Relaxed structures from a DFT study of Cu(cod) adsorbed on Al/Cu-terminated η2-CuAl(001) (axes b < c < a)

They can include metastable forms and reference structures, such as a clean host or a free molecule. Learned potentials proposed many of the starting structures, and made any amorphous part.

A slab (Al60C8Cu56H12), relaxed in rev-vdW-DF2 with the first 80 atoms held:
136
Lattice="11.861 0 0 -5.7262 10.3872 0 0 0 30" pbc="T T F"
Al 3.222 1.439 6
Cu 5.719 1.651 6.026
Al -0.295 3.516 6
Cu 2.202 3.728 6.026
Al 8.048 5.594 6
Cu -1.315 5.806 6.026
Al 4.531 7.671 6
Cu 7.028 7.883 6.026
Al 1.013 9.749 6
Cu 3.511 9.961 6.026
Al 8.217 1.863 6.053
Al 4.699 3.94 6.053
Al 1.182 6.018 6.053
Al -2.335 8.095 6.053
Al 6.008 10.173 6.053
Cu 1.074 1.818 7.314
Cu 9.417 3.895 7.314
Cu 5.9 5.973 7.314
Cu 2.382 8.05 7.314
Cu -1.135 10.128 7.314
Cu 10.333 1.429 7.399
Cu 6.815 3.507 7.399
Cu 3.298 5.584 7.399
Cu -0.219 7.662 7.399
Cu -3.737 9.739 7.399
Al 5.745 1.694 8.638
Al 2.228 3.772 8.638
Al -1.29 5.849 8.638
Al 7.054 7.926 8.638
Al 3.536 10.004 8.638
Al 2.954 0.985 8.86
Al -0.563 3.063 8.86
Al 7.78 5.14 8.86
Al 4.263 7.217 8.86
Al 0.745 9.295 8.86
Al 0.163 0.276 9.083
Al 8.507 2.353 9.083
Al 4.989 4.431 9.083
Al 1.472 6.508 9.083
Al -2.046 8.586 9.083
Cu 7.436 0.541 10.321
Cu 3.919 2.618 10.321
Cu 0.401 4.696 10.321
Cu -3.116 6.773 10.321
Cu 5.227 8.851 10.321
Cu 4.834 0.152 10.406
Cu 1.317 2.229 10.406
Cu -2.201 4.307 10.406
Cu 6.143 6.384 10.406
Cu 2.625 8.462 10.406
Al 9.552 0.107 11.668
Cu 0.189 0.319 11.694
Al 2.686 0.531 11.72
Al 6.035 2.185 11.668
Cu 8.532 2.397 11.694
Al -0.832 2.608 11.72
Al 2.517 4.262 11.668
Cu 5.015 4.474 11.694
Al 7.512 4.686 11.72
Al -1 6.34 11.668
Cu 1.497 6.551 11.694
Al 3.995 6.763 11.72
Al -4.518 8.417 11.668
Cu -2.02 8.629 11.694
Al 0.477 8.841 11.72
Cu 7.404 0.486 12.982
Cu 3.886 2.564 12.982
Cu 0.369 4.641 12.982
Cu -3.148 6.718 12.982
Cu 5.195 8.796 12.982
Cu 4.802 0.097 13.067
Cu 1.284 2.175 13.067
Cu -2.233 4.252 13.067
Cu 6.111 6.33 13.067
Cu 2.593 8.407 13.067
Al 0.214 0.362 14.305
Al 8.557 2.44 14.305
Al 5.04 4.517 14.305
Al 1.523 6.595 14.305
Al -1.995 8.672 14.305
Al 5.778 1.761 14.53
Al 2.271 3.838 14.516
Al 7.096 8.009 14.517
Al 3.576 10.072 14.531
Al -1.269 5.858 14.586
Al -0.505 3.081 14.749
Al 7.765 5.183 14.716
Al 0.774 9.35 14.745
Al 2.982 1.029 14.758
Al 4.294 7.265 14.753
Cu -0.331 7.548 16.012
Cu 10.248 1.299 16.075
Cu 6.732 3.359 16.071
Cu 0.639 5.12 16.14
Cu 3.207 5.438 16.07
Cu -2.868 7.169 16.082
Cu -3.78 9.575 16.104
Cu 7.695 0.993 16.191
Cu 4.164 3.042 16.161
Cu 5.491 9.286 16.161
Al 0.588 0.989 17.11
Al 8.955 3.121 17.133
Al 5.403 5.137 17.117
Al 1.878 7.214 17.105
Cu 7.863 5.299 17.194
Cu 0.836 9.473 17.235
Cu 3.043 1.114 17.276
Al 5.476 1.275 17.287
Cu -0.474 3.241 17.266
Al 1.994 3.386 17.305
Cu 4.343 7.369 17.257
Al 6.829 7.529 17.271
Al 3.314 9.612 17.296
Al -1.701 9.199 17.485
Al -1.453 5.569 17.56
Cu -0.179 7.576 18.554
H -2.99 8.298 19.187
H -2.776 6.121 19.304
C -1.961 8.077 19.533
C -1.789 6.561 19.551
H 2.057 6.637 19.768
H 0.571 4.811 20.138
H 1.51 8.934 20.09
C 1.076 6.868 20.206
C 0.784 8.194 20.441
H -1.733 9.99 20.462
H -1.646 4.823 20.804
C 0.317 5.687 20.76
C -1.213 5.837 20.776
C -1.667 8.931 20.766
C -0.281 8.682 21.4
H -2.452 8.788 21.534
H -1.56 6.33 21.7
H 0.697 5.458 21.776
H 0.077 9.617 21.857
H -0.369 7.955 22.22

A slab (Al60C8Cu56H12), relaxed in rev-vdW-DF2 with the first 80 atoms held:
136
Lattice="11.861 0 0 -5.7262 10.3872 0 0 0 30" pbc="T T F"
Al 3.222 1.439 6
Cu 5.719 1.651 6.026
Al -0.295 3.516 6
Cu 2.202 3.728 6.026
Al 8.048 5.594 6
Cu -1.315 5.806 6.026
Al 4.531 7.671 6
Cu 7.028 7.883 6.026
Al 1.013 9.749 6
Cu 3.511 9.961 6.026
Al 8.217 1.863 6.053
Al 4.699 3.94 6.053
Al 1.182 6.018 6.053
Al -2.335 8.095 6.053
Al 6.008 10.173 6.053
Cu 1.074 1.818 7.314
Cu 9.417 3.895 7.314
Cu 5.9 5.973 7.314
Cu 2.382 8.05 7.314
Cu -1.135 10.128 7.314
Cu 10.333 1.429 7.399
Cu 6.815 3.507 7.399
Cu 3.298 5.584 7.399
Cu -0.219 7.662 7.399
Cu -3.737 9.739 7.399
Al 5.745 1.694 8.638
Al 2.228 3.772 8.638
Al -1.29 5.849 8.638
Al 7.054 7.926 8.638
Al 3.536 10.004 8.638
Al 2.954 0.985 8.86
Al -0.563 3.063 8.86
Al 7.78 5.14 8.86
Al 4.263 7.217 8.86
Al 0.745 9.295 8.86
Al 0.163 0.276 9.083
Al 8.507 2.353 9.083
Al 4.989 4.431 9.083
Al 1.472 6.508 9.083
Al -2.046 8.586 9.083
Cu 7.436 0.541 10.321
Cu 3.919 2.618 10.321
Cu 0.401 4.696 10.321
Cu -3.116 6.773 10.321
Cu 5.227 8.851 10.321
Cu 4.834 0.152 10.406
Cu 1.317 2.229 10.406
Cu -2.201 4.307 10.406
Cu 6.143 6.384 10.406
Cu 2.625 8.462 10.406
Al 9.552 0.107 11.668
Cu 0.189 0.319 11.694
Al 2.686 0.531 11.72
Al 6.035 2.185 11.668
Cu 8.532 2.397 11.694
Al -0.832 2.608 11.72
Al 2.517 4.262 11.668
Cu 5.015 4.474 11.694
Al 7.512 4.686 11.72
Al -1 6.34 11.668
Cu 1.497 6.551 11.694
Al 3.995 6.763 11.72
Al -4.518 8.417 11.668
Cu -2.02 8.629 11.694
Al 0.477 8.841 11.72
Cu 7.404 0.486 12.982
Cu 3.886 2.564 12.982
Cu 0.369 4.641 12.982
Cu -3.148 6.718 12.982
Cu 5.195 8.796 12.982
Cu 4.802 0.097 13.067
Cu 1.284 2.175 13.067
Cu -2.233 4.252 13.067
Cu 6.111 6.33 13.067
Cu 2.593 8.407 13.067
Al 0.214 0.362 14.305
Al 8.557 2.44 14.305
Al 5.04 4.517 14.305
Al 1.523 6.595 14.305
Al -1.995 8.672 14.305
Al 5.793 1.761 14.527
Al 2.266 3.841 14.527
Al 7.098 7.992 14.524
Al 3.575 10.069 14.539
Al -1.287 5.875 14.598
Al -0.518 3.091 14.744
Al 7.767 5.2 14.745
Al 0.774 9.34 14.726
Al 2.994 1.022 14.751
Al 4.295 7.273 14.756
Cu 3.212 5.467 16.033
Cu -0.269 7.523 16.018
Cu 10.249 1.294 16.087
Cu 6.739 3.366 16.067
Cu 0.624 5.125 16.101
Cu -3.825 9.596 16.06
Cu 7.711 0.983 16.196
Cu 4.185 3.05 16.164
Cu -2.843 7.199 16.185
Cu 5.468 9.274 16.185
Al 0.592 0.993 17.11
Al 8.951 3.127 17.117
Al 5.395 5.135 17.121
Al -1.617 9.292 17.08
Cu -0.473 3.236 17.245
Cu 0.83 9.428 17.207
Cu 3.049 1.135 17.264
Al 5.52 1.297 17.299
Al 2.025 3.385 17.278
Cu 7.868 5.307 17.259
Cu 4.31 7.34 17.28
Al 6.817 7.533 17.303
Al 3.255 9.523 17.275
Al 1.782 7.008 17.502
Al -1.517 5.575 17.607
Cu 0.727 5.01 18.668
H 0.637 7.916 19.138
H -1.449 7.282 19.252
C -0.822 6.405 19.511
C 0.64 6.881 19.541
H 0.236 2.735 20.013
H -1.901 3.697 20.274
C 0.208 3.743 20.437
H 2.321 3.811 20.434
H 2.464 7.271 20.576
C 1.407 4.356 20.7
H -2.505 5.883 20.744
C -1.412 5.739 20.765
C 1.45 6.923 20.837
C -1.15 4.226 20.884
H 1.034 7.687 21.523
C 1.559 5.574 21.58
H -1.061 6.27 21.666
H -1.32 3.895 21.928
H 2.534 5.518 22.087
H 0.798 5.523 22.373

A slab (Al60C8Cu56H12), relaxed in rev-vdW-DF2 with the first 80 atoms held:
136
Lattice="11.861 0 0 -5.7262 10.3872 0 0 0 30" pbc="T T F"
Al 3.222 1.439 6
Cu 5.719 1.651 6.026
Al -0.295 3.516 6
Cu 2.202 3.728 6.026
Al 8.048 5.594 6
Cu -1.315 5.806 6.026
Al 4.531 7.671 6
Cu 7.028 7.883 6.026
Al 1.013 9.749 6
Cu 3.511 9.961 6.026
Al 8.217 1.863 6.053
Al 4.699 3.94 6.053
Al 1.182 6.018 6.053
Al -2.335 8.095 6.053
Al 6.008 10.173 6.053
Cu 1.074 1.818 7.314
Cu 9.417 3.895 7.314
Cu 5.9 5.973 7.314
Cu 2.382 8.05 7.314
Cu -1.135 10.128 7.314
Cu 10.333 1.429 7.399
Cu 6.815 3.507 7.399
Cu 3.298 5.584 7.399
Cu -0.219 7.662 7.399
Cu -3.737 9.739 7.399
Al 5.745 1.694 8.638
Al 2.228 3.772 8.638
Al -1.29 5.849 8.638
Al 7.054 7.926 8.638
Al 3.536 10.004 8.638
Al 2.954 0.985 8.86
Al -0.563 3.063 8.86
Al 7.78 5.14 8.86
Al 4.263 7.217 8.86
Al 0.745 9.295 8.86
Al 0.163 0.276 9.083
Al 8.507 2.353 9.083
Al 4.989 4.431 9.083
Al 1.472 6.508 9.083
Al -2.046 8.586 9.083
Cu 7.436 0.541 10.321
Cu 3.919 2.618 10.321
Cu 0.401 4.696 10.321
Cu -3.116 6.773 10.321
Cu 5.227 8.851 10.321
Cu 4.834 0.152 10.406
Cu 1.317 2.229 10.406
Cu -2.201 4.307 10.406
Cu 6.143 6.384 10.406
Cu 2.625 8.462 10.406
Al 9.552 0.107 11.668
Cu 0.189 0.319 11.694
Al 2.686 0.531 11.72
Al 6.035 2.185 11.668
Cu 8.532 2.397 11.694
Al -0.832 2.608 11.72
Al 2.517 4.262 11.668
Cu 5.015 4.474 11.694
Al 7.512 4.686 11.72
Al -1 6.34 11.668
Cu 1.497 6.551 11.694
Al 3.995 6.763 11.72
Al -4.518 8.417 11.668
Cu -2.02 8.629 11.694
Al 0.477 8.841 11.72
Cu 7.404 0.486 12.982
Cu 3.886 2.564 12.982
Cu 0.369 4.641 12.982
Cu -3.148 6.718 12.982
Cu 5.195 8.796 12.982
Cu 4.802 0.097 13.067
Cu 1.284 2.175 13.067
Cu -2.233 4.252 13.067
Cu 6.111 6.33 13.067
Cu 2.593 8.407 13.067
Al 0.214 0.362 14.305
Al 8.557 2.44 14.305
Al 5.04 4.517 14.305
Al 1.523 6.595 14.305
Al -1.995 8.672 14.305
Al 5.787 1.755 14.53
Al 2.268 3.839 14.531
Al -1.238 5.926 14.517
Al 3.573 10.074 14.516
Al 7.052 7.949 14.586
Al 2.989 1.036 14.744
Al 7.825 5.148 14.716
Al 4.251 7.278 14.748
Al -0.537 3.113 14.753
Al 0.77 9.34 14.759
Cu -3.783 9.587 16.014
Cu 10.25 1.279 16.071
Cu 6.726 3.362 16.071
Cu 3.224 5.447 16.074
Cu -2.89 7.182 16.083
Cu -0.342 7.544 16.104
Cu 5.483 9.264 16.14
Cu 7.689 0.961 16.161
Cu 4.19 3.065 16.19
Cu 0.654 5.137 16.161
Al 0.585 0.971 17.11
Al 8.925 3.057 17.118
Al 5.444 5.195 17.132
Al 1.891 7.224 17.11
Cu 3.068 1.152 17.232
Cu 7.879 5.29 17.194
Al 5.509 1.258 17.287
Cu -0.469 3.206 17.257
Al 1.992 3.388 17.296
Al -1.53 5.46 17.271
Cu 4.375 7.382 17.265
Cu 0.815 9.434 17.277
Al 3.311 9.613 17.305
Al -1.675 9.182 17.483
Al 6.885 7.651 17.562
Cu -3.819 9.74 18.558
H -1.875 7.595 19.174
H 7.969 6.752 19.321
C -2.551 8.396 19.534
C -3.971 7.834 19.551
H 0.042 0.901 19.776
H 2.333 1.472 20.102
H 5.245 9.122 20.127
C 0.698 0.134 20.209
C 2.009 0.485 20.45
H -0.961 9.474 20.472
H 6.274 7.16 20.794
C 6.974 8.012 20.771
C -1.931 9.042 20.771
C 6.135 9.3 20.755
C -2.796 10.151 21.409
H -1.696 8.274 21.535
H -4.295 7.93 21.698
H 5.75 9.526 21.769
H 3.592 0.511 21.873
H -3.402 9.732 22.225

A slab (Al60C8Cu56H12), relaxed in rev-vdW-DF2 with the first 80 atoms held:
136
Lattice="11.861 0 0 -5.7262 10.3872 0 0 0 30" pbc="T T F"
Al 3.222 1.439 6
Cu 5.719 1.651 6.026
Al -0.295 3.516 6
Cu 2.202 3.728 6.026
Al 8.048 5.594 6
Cu -1.315 5.806 6.026
Al 4.531 7.671 6
Cu 7.028 7.883 6.026
Al 1.013 9.749 6
Cu 3.511 9.961 6.026
Al 8.217 1.863 6.053
Al 4.699 3.94 6.053
Al 1.182 6.018 6.053
Al -2.335 8.095 6.053
Al 6.008 10.173 6.053
Cu 1.074 1.818 7.314
Cu 9.417 3.895 7.314
Cu 5.9 5.973 7.314
Cu 2.382 8.05 7.314
Cu -1.135 10.128 7.314
Cu 10.333 1.429 7.399
Cu 6.815 3.507 7.399
Cu 3.298 5.584 7.399
Cu -0.219 7.662 7.399
Cu -3.737 9.739 7.399
Al 5.745 1.694 8.638
Al 2.228 3.772 8.638
Al -1.29 5.849 8.638
Al 7.054 7.926 8.638
Al 3.536 10.004 8.638
Al 2.954 0.985 8.86
Al -0.563 3.063 8.86
Al 7.78 5.14 8.86
Al 4.263 7.217 8.86
Al 0.745 9.295 8.86
Al 0.163 0.276 9.083
Al 8.507 2.353 9.083
Al 4.989 4.431 9.083
Al 1.472 6.508 9.083
Al -2.046 8.586 9.083
Cu 7.436 0.541 10.321
Cu 3.919 2.618 10.321
Cu 0.401 4.696 10.321
Cu -3.116 6.773 10.321
Cu 5.227 8.851 10.321
Cu 4.834 0.152 10.406
Cu 1.317 2.229 10.406
Cu -2.201 4.307 10.406
Cu 6.143 6.384 10.406
Cu 2.625 8.462 10.406
Al 9.552 0.107 11.668
Cu 0.189 0.319 11.694
Al 2.686 0.531 11.72
Al 6.035 2.185 11.668
Cu 8.532 2.397 11.694
Al -0.832 2.608 11.72
Al 2.517 4.262 11.668
Cu 5.015 4.474 11.694
Al 7.512 4.686 11.72
Al -1 6.34 11.668
Cu 1.497 6.551 11.694
Al 3.995 6.763 11.72
Al -4.518 8.417 11.668
Cu -2.02 8.629 11.694
Al 0.477 8.841 11.72
Cu 7.404 0.486 12.982
Cu 3.886 2.564 12.982
Cu 0.369 4.641 12.982
Cu -3.148 6.718 12.982
Cu 5.195 8.796 12.982
Cu 4.802 0.097 13.067
Cu 1.284 2.175 13.067
Cu -2.233 4.252 13.067
Cu 6.111 6.33 13.067
Cu 2.593 8.407 13.067
Al 0.214 0.362 14.305
Al 8.557 2.44 14.305
Al 5.04 4.517 14.305
Al 1.523 6.595 14.305
Al -1.995 8.672 14.305
Al 5.778 1.761 14.53
Al 2.271 3.838 14.516
Al 7.096 8.009 14.517
Al 3.576 10.072 14.531
Al -1.269 5.858 14.586
Al -0.504 3.081 14.749
Al 7.765 5.183 14.717
Al 0.773 9.349 14.743
Al 2.982 1.029 14.758
Al 4.294 7.265 14.753
Cu -0.331 7.548 16.013
Cu 10.248 1.299 16.075
Cu 6.732 3.359 16.071
Cu 0.639 5.119 16.139
Cu 3.206 5.439 16.071
Cu -2.868 7.168 16.082
Cu -3.782 9.576 16.102
Cu 7.696 0.994 16.19
Cu 4.164 3.043 16.161
Cu 5.491 9.286 16.161
Al 0.587 0.989 17.11
Al 8.956 3.121 17.133
Al 5.403 5.138 17.117
Al 1.876 7.213 17.11
Cu 7.865 5.299 17.195
Cu 0.835 9.476 17.23
Cu 3.042 1.114 17.276
Al 5.476 1.277 17.287
Cu -0.474 3.241 17.266
Al 1.993 3.387 17.305
Cu 4.342 7.37 17.257
Al 6.828 7.528 17.271
Al 3.313 9.612 17.295
Al -1.705 9.199 17.483
Al -1.448 5.569 17.563
Cu -0.18 7.591 18.556
H -3.004 8.255 19.163
H -2.755 6.085 19.321
C -1.976 8.059 19.525
C -1.772 6.545 19.552
H 2.078 6.734 19.786
H 0.641 4.867 20.147
H 1.458 9.015 20.094
C 1.087 6.936 20.216
C 0.754 8.254 20.446
H -1.814 9.978 20.455
H -1.577 4.813 20.805
C 0.36 5.735 20.768
C -1.175 5.839 20.778
C -1.717 8.921 20.759
C -0.328 8.713 21.399
H -2.502 8.754 21.523
H -1.538 6.322 21.701
H 0.741 5.517 21.785
H 0.001 9.659 21.857
H -0.398 7.985 22.221
